We ran ωB97M-V//PBE0-D3(BJ) on the gas-phase reaction SnMe3(NCO) → SnMe3 + NCO (remark: not checked against measurements) and found that its bond dissociation enthalpy, ΔH_298 is 405.4 kJ/mol, its reaction Gibbs free energy at 298 K and 1 bar is 361 kJ/mol, its reaction Gibbs free energy at 500 K and 1 bar is 329 kJ/mol and its reaction Gibbs free energy at 700 K and 1 bar is 297 kJ/mol.